A neutral rhodium vacancy in VRh$_{3}$ in #221 (Rh-rich conditions) was studied in r²SCAN, where its unrelaxed formation energy equals 2.95 eV and its change of net moment equals 0.0 μB.